Calculated properties

DFT-HSE06 predicts that a defect pair of a Hf dopant on an Al site and a Zn dopant on an Al site in wurtzite AlN (P63mc) (charge -1, spin 1/2, about Cs symmetry, nucleus: Al with 4 N at 1.87 to 1.91 Å, 3.26 Å from the atom with the most spin) has a ²⁷Al C_Q of 3.46 MHz, an asymmetry parameter η of 0.30, a ∫(ρ↑ − ρ↓) dV over the atom's Voronoi cell of 0.011 electrons, an integrated s spin density inside the atomic PAW sphere of 0.004 electrons, a N_p↑ − N_p↓ in the atom's PAW sphere of 0.004 electrons and a d-orbital spin population in the atom's PAW sphere of 0.001 electrons.
rev-vdW-DF2 predicts that an ordered monolayer of the carboxylic acid C13H26O2 (R-COOH → RCOO* + ½ H2, R = dodecyl) on bare ZrN(100) (3.18 molecules per nm², 1 per cell) (remark: this kind of calculation missed its lab check; such changes were mostly too negative) has a coating-induced work function change of 0.08 eV.
RPBE gives B on Si at the coincident-site interface of tetragonal MoSi2 (110) and bcc Ta (110) (areal solute density 1/1.06 nm⁻², commensurate 3:7 surface cells, θ = 24.7°, ε(Ta) = 1.4%, -3.1%) (remark: not checked against measurements; an idealized interface, with no sites tried inside the Ta; the solute relaxes over 1 Å off that site) a ΔE_seg for the lowest-energy segregation site, bulk MoSi2 substitutional reference (negative = attractive) of -0.17 eV.
DFT-PBEsol gives randomly distributed substitutional Si on Al sites in NiAl (Pm-3m) (24% of Al sites, equivalent to 11.8 per 100 total lattice sites) a Fermi-level DOS per atom of 0.33 states/(eV atom).
r2SCAN + transition-state theory with a kT/h prefactor gives a regular N atom near the interface of Si4O5N2 on Si(001) (0.6 Å into the Si from interface 1, total charge +1, reaction: H in a bond of the channel → H on the interface's N) (remark: one path at one site in one model; the products have a lower arrangement; not checked against measurements) a log10(k_reverse [s⁻¹]) at 125 °C, incl. ZPE of 1.4 and a log10(k_reverse [s⁻¹]) at 400 °C, incl. ZPE of 6.4.
HISS gives missing O atom with H added, near the boundary of amorphous HfO2 on amorphous Al2O3 (0.9 Å into the a-Al2O3 from interface 1) (remark: one site in one model; a metastable level in HSE06; the glass itself may hold the carrier; the same calculation in HSE06 missed its lab check) a (+1/0) charge transition level above the VBM of amorphous HfO2 of 5.63 eV.
DD-r2SCAN predicts that a defect pair of a Ge dopant on a Zr site and a N dopant on an O site in m-ZrO2 (ground-state configuration in each charge state) (remark: not checked against measurements) has a P_min (q = +3, E_F at VBM), lowest principal value of the elastic dipole tensor P_ij (P > 0 for expansion) of -3.6 eV, an intermediate principal value of the elastic dipole tensor (positive = expansive) for charge state +3, Fermi level at the VBM of 2.7 eV and a largest principal elastic dipole component, q = +3, Fermi level referenced to and set at the VBM (positive sign for lattice dilation) of 6.1 eV.
ωB97M-V//ωB97X-D3(BJ) gives the TiCl3 + GeH3Cl abstraction channel of the gas-phase TiCl4 + GeH3 reaction (remark: this method missed its lab check on transition metals' reaction enthalpies) an enthalpy of reaction at 298 K of -62.2 kJ mol⁻¹, a reaction Gibbs free energy (T = 100 °C, p = 1 bar) of -68.5 kJ mol⁻¹, a reaction Gibbs free energy (T = 200 °C, p = 1 bar) of -69.8 kJ mol⁻¹, a reaction Gibbs free energy (T = 300 °C, p = 1 bar) of -71.1 kJ mol⁻¹ and a reaction Gibbs free energy (T = 400 °C, p = 1 bar) of -72.2 kJ mol⁻¹.
DFT-HSE06 gives a defect pair of an O self-interstitial and an O self-interstitial in polar orthorhombic HfO2 (Pca21) (charge +1, spin 1/2, about C1 symmetry, nucleus: O with 3 Hf at 2.06 to 2.18 Å, 3.36 Å from the atom with the most spin) (remark: this charge is never the stable one; the electron may be partly the host's own) a N_p↑ − N_p↓ in the atom's PAW sphere of 0.016 electrons.
ωB97X-D3(BJ) gives gaseous SeMe(OSiMe3)⁻ (doublet, anion of: methyl(trimethylsiloxo)selenium) a selenium–carbon distance (centre to ligand) of 1.937 angstrom, a Se–O distance of 2.456 angstrom and an angle subtended at Se by C and O of 81 °.
PBEsol ΔSCF on r2SCAN geometries predicts that an Ag dopant on a Cd site in cubic CdTe (charge -1, atom: Cd with 4 Te at 2.80 to 2.85 Å, 4.6 Å from the defect) (remark: such values missed their lab check, which had only other elements) has a Cd 3d core-level shift relative to the perfect crystal of -0.29 eV.
PBEsol on r2SCAN geometries predicts that an Ga atom dissolved interstitially in amorphous Ti35Al15N50 (seeded in the largest open-volume sites and relaxed, site-averaged) (remark: not checked against measurements; a learned potential made the glass) has a solution energy referenced to bulk Ga of 1.13 eV.
DFT-r2SCAN gives an extra Mo atom in amorphous SrTiO3 (charge +4, mean over cells) (remark: a learned potential made the glass) a Bader charge of Mo in the initial-state minimum before the hop of 2.27 e, a total magnetic moment in the initial state of migration of 2 μB, a d_NN(Mo) in the initial state of migration of 1.91 angstrom and a lattice strain energy of the amorphous network before the migration jump of 9.32 eV.
r2SCAN+rVV10//rev-vdW-DF2 predicts that the reaction Ni(iPr-amd)2* → Ni(CH3CH(CH3)NC(CH3)NC(CH3)CH3)(iPr-amd)* + H* on Al-terminated Ni2Al3(10-11) (iPr-amd: N,N'-diisopropylacetamidinate) (remark: this method puts whole depositions too far uphill) has a reaction energy relative to isolated adsorbed species, without coadsorbate interactions of -0.11 eV.
HSE06 at r2SCAN's lattice predicts that Mg on Ga's site next to O on As's site in zinc-blende GaAs (F-43m) (charge 0, Cs symmetry, local vibrational mode: the highest of 4, shared by the defect's Mg and O) has a harmonic vibrational frequency (64-site supercell, single k-point) of 481 cm^-1.
DFT-r2SCAN predicts that an O atom (bonded to 3 In and 1 Zn; 2.74 Å from the defect) at an O vacancy with one H 2.5 Å away (charge -1; as H on metal; the missing O was bonded to 2 In and 2 Zn; the metals nearest to the vacant site are In at 1.7 Å, Zn at 1.8 Å, In at 2.1 Å, Zn at 2.3 Å and Ga at 3.4 Å) in amorphous InGaZnO4 of low density (5.24 g/cm³) (remark: such values missed their lab check; a learned potential made the glass; it may ionize in a larger cell; metals trap two of the electrons, and in HSE06 such forms are almost never as stable as charge +1) has a C_Q(¹⁷O) of 1.87 MHz and an electric field gradient asymmetry parameter of 0.83.
transition-state theory on RPBE//r2SCAN+rVV10 gives the reaction SiHCl2* → SiCl2* + H* (decomposition of an adsorbed fragment; the group's H moves to a surface Ge atom that is bonded to its site, and its Si atom bonds to a surface Ge atom that is bonded to its site) at neighbouring atoms of two dimers in one row (Ge-SiHCl2 and Ge-H) on otherwise unpassivated Ge(001)-(2×1) (surface supercell of 2.56 nm²) (remark: r2SCAN+rVV10 missed its lab check on barriers; the reference surface relaxed to a lower form) a log₁₀ of the first-order rate constant for barrier crossing at 300 °C, in s⁻¹ of 5.6, a log₁₀ of the first-order rate constant for barrier crossing at 400 °C, in s⁻¹ of 6.7 and a log₁₀ of the first-order rate constant for barrier crossing at 500 °C, in s⁻¹ of 7.5.
DFT-r2SCAN predicts that a free-standing 1.46 nm thick (110) film of OsSi (Pm-3m) (7 atomic layers, 300 K, current along [1-10]) (remark: not checked against measurements) has a ballistic conductance divided by width (G_b/W) of 7.57 G₀/nm, an area-normalized ballistic conductance of 0.403 ×10¹⁵ S/m², a ratio of ballistic conductance per cross-sectional area to that of the bulk of 0.882 and an electrical conductivity normalized to the bulk value for the same constant relaxation time of 0.434.
DFT-r2SCAN gives a free-standing 0.99 nm diameter [110] nanowire of OsAl (Pm-3m) (24 atoms per repeat, as Al12Os12) (remark: this method missed its lab check on elements' work functions; partly reconstructed from the ideal cut) a work function Φ of 4.49 eV.
DFT-r2SCAN gives an In atom (bonded to 5 O; 3.15 Å from the defect) at interstitial H (charge -1; as a hydroxyl; nearest metals Zn at 2.5 Å, Ga at 2.7 Å, In at 2.7 Å, Zn at 2.7 Å and In at 2.9 Å) in amorphous In-Ga-Zn oxide (In:Ga:Zn = 3:1:1) (remark: not checked against measurements; a learned potential made the glass; it may ionize in a larger cell; metals trap two of the electrons, and in HSE06 such forms are almost never as stable as charge +1; without the cell's charged background, about 0.2 eV higher per unit of positive charge; with the core hole its sign may differ) an In 1s binding energy shift in the initial-state approximation, relative to the In mean in the pristine film of -0.01 eV and an initial-state ΔBE(In 1s) vs. the same atom without the defect of 0.07 eV.
r2SCAN+rVV10 gives the reaction Sc(tfac)* + F* + Htfac(g) → Sc(tfac)2* + HF(g) (tfac = trifluoroacetylacetonate) at a top Sc atom (originally bonded to 5 F) on 5-coordinated surface site of ScF3 (100) (cell area 1.62 nm²) (remark: not checked against measurements; a state may be metastable; includes a rearrangement of the surface) a reaction energy of the ligand uptake step of 0.48 eV.
PBEsol + Boltzmann transport gives LiRh3 (Imm2) (remark: the same calculation in r2SCAN missed its lab check) an electron mean free path λ along a at 295 K, from the ρλ product and the phonon-limited resistivity of 6.16 nm, an EMFP at 295 K, ∥ b (ρλ product / phonon-limited resistivity) of 5.07 nm, an electron mean free path in the c direction at 295 K, as the ρλ product over the electron-phonon resistivity of 5.79 nm, a current-weighted electron mean free path along the a axis at 295 K of 6.95 nm, a current-weighted electron mean free path along the b axis at 295 K of 5.70 nm and a λ_e along c (current-weighted, T = 295 K) of 6.38 nm.
DFT-r2SCAN predicts that a Rh dopant on a Ga site in corundum-type Ga2O3 (remark: the spin is unsure) has an unpaired electron number in the q = +3 state of 3, an unpaired electron number in the q = +2 state of 2, an unpaired electron number in the q = +1 state of 1, an unpaired electron number in the q = 0 state of 0.0, an on-site magnetic moment of Rh in the +3 charge state, integrated over the PAW sphere of 1.31 μB and an on-site magnetic moment of Rh in the +2 charge state, integrated over the PAW sphere of 1.09 μB.
r2SCAN+rVV10 gives t-phase ZrO2 (space group P42/nmc) with 3.12 cation% Zn and 3.12 cation% W (no applied stress, one SQS realization with cell contents Zr30ZnWO64) (remark: this method missed its lab check) a relative energy (polar Pca2_1 phase = 0) of 11.6 meV per formula unit.